DFT results

* intermetallic BaCaAlAu₂ (I-4m2): PET-OMAD-S (machine-learned potential) V/N 25.5 A^3/atom
* Ba2SrSiO5 (I4/mcm): PBEsol heat of formation -2.94 eV/atom
* YNi3Mn2 (P6/mmm): MACE-MPA-0 (machine-learned potential) elastic modulus C44 64.06 GPa, Poisson's ratio (Voigt–Reuss–Hill average) 0.260, longitudinal wave speed cL in a polycrystal 5.624 km/s, speed of sound (shear waves, polycrystal) 3.202 km/s, Debye temperature derived from elastic moduli 431.2 K
* lanthanum lead titanium oxide La₂PbTiO₆ (R-3): PBEsol (remark: doubtful) me* 2.54 m₀
* LiNbSeO₆ (R3): HSE06 calculated electronic band gap 3.19 eV
* intermetallic Ti₄WCu₃ (P4/mmm): OFR2 average DOS within approximately ±0.2 eV of the Fermi level 0.813 states/eV per atom, spin polarisation near the Fermi level -0.91 %, largest atomic spin magnetic moment 0.693 μ_B
* intermetallic Sr₂RuGa (R3m): HSEsol V/N 32.1 A^3/atom
* Cu₂HgTiSSe₃ (Cm), under +1.5% shear between [001] and [010]: r2SCAN+SOC strain-induced change in total energy 0.268 meV/atom, shear stress τ 0.255 GPa
* Rb₂Na₂SeTe (P4mm): r²SCAN (remark: doubtful) harmonic average of the effective mass of holes over crystal directions 1.160 m₀
* intermetallic Ru₂CuAl₃ (Cmmm), under an applied pressure of 7.5 GPa: r²SCAN average DOS within approximately ±0.2 eV of the Fermi level 0.284 states/eV per atom
* intermetallic Hf₂NbSn (P4/mmm): PBEsol Debye temperature derived from elastic moduli 264.7 K
* Sn₂GePb₅ (Cmm2), +2% biaxial strain parallel to (001): r²SCAN maximum distance from Ge to its first-shell neighbors 2.806 Å, (001) out-of-plane strain -2.461 %
* ordered Sn₀.₇₅Ge₀.₂₅C (Amm2): PBEsol (remark: doubtful) orientationally averaged electronic relative permittivity εr,∞ 9.199, static refractive index n(0) averaged over directions 3.033
* AgTi5 (P-6m2): LDA average DOS within approximately ±0.2 eV of the Fermi level 1.133 states/eV per atom
* indium tantalum selenide InTaSe₄ (P2/c), ε_[100] = +1%, uniaxial: PET-OMat-S (machine-learned potential) V/N 25.7 A^3/atom
* YAlO₂S (P4mm): LDA V/N 14.0 A^3/atom
* hafnium zirconium vanadium nitride Hf₂ZrVN₂ (Pm): r²SCAN average DOS within approximately ±0.2 eV of the Fermi level 0.439 states/eV per atom, ħω_p (directional average) 3.046 eV, (ρλ)_avg over directions 19.44 10⁻¹⁶ Ω m²
* BaSeWO₆ (P3): PET-OMAD-S+D3(BJ) (machine-learned potential) incompressibility 50 GPa
* thallium palladium mercury chloride Tl₂PdHgCl₆ (C2/m), under +1.5% shear between [001] and [010]: LDA calculated direct gap Eg,dir 1.415 eV
* C2CdN2S2 (P21/c): MACE-MPA-0+D3(BJ) (machine-learned potential) V/N 17.8 A^3/atom
* magnesium tin oxide MgSnO₃ (Cmcm): RS-DDH calculated electronic band gap 4.60 eV [experiment: MgSnO3 (phase not stated): optical gap = 3.38 eV (film, direct allowed, spray-deposited from 1:1 Mg:Sn solution, annealed at 500 C, Tauc plot)]
* Al (Im-3m): r²SCAN ρ_calc 2.769 g/cm^3, average nearest-neighbor distance 2.760 Å, lattice constant a 3.187 Å, shortest Al nearest-neighbor distance 2.760 Å [experiment: Al (phase not stated): density = 2.7 g/cm³ (4.2 K, 99.7% purity)]
* tantalum silicide Ta₂Si (P-3m1), -1% biaxial strain parallel to (10-10): r2SCAN+rVV10 average DOS within approximately ±0.2 eV of the Fermi level 0.359 states/eV per atom, average vF 5.249 10⁵ m/s, strain-induced change in total energy 1.482 meV/atom, ⟨σ∥⟩ (tension positive) -1.455 GPa
* TiTaMnRu (Cmm2): LDA average DOS within approximately ±0.4 eV of the Fermi level 0.358 states/eV per atom
* lanthanum cadmium silicide La₂CdSi₂ (Immm): PBEsol (remark: without LO-TO splitting) highest phonon wavenumber at q = 0 (without LO–TO splitting) 339 cm⁻¹
* intermetallic HfTi₂Zr₆Ag₃ (Cmmm): r²SCAN mean Ti–neighbor distance (12 nearest neighbors) 3.068 Å
* defect chalcopyrite CdAl₂Se₄, constrained to the MgAl₂Se₄ lattice: r²SCAN average nearest-neighbor distance 2.430 Å, mean distance between the cadmium site and the 4 closest atoms 2.646 Å
* SrCu3Ag2 (P6/mmm): SevenNet-0 (machine-learned potential) incompressibility 71 GPa
* SrZrSO6 (P312), +3.6% shear strain between [11-20] and [0001]: r2SCAN+D3(BJ)-ATM calculated direct gap Eg,dir 2.908 eV
* potassium sodium lithium arsenide KNaLiAs (R3m): r²SCAN (remark: doubtful) harmonic average of the effective mass of holes over crystal directions 0.668 m₀
* zirconium gold gallium nitride Zr₄AuGaN₂ (P-6m2): WC average DOS within approximately ±0.2 eV of the Fermi level 0.506 states/eV per atom
* Mg7Ga (P-6m2): SCAN V/N 21.3 A^3/atom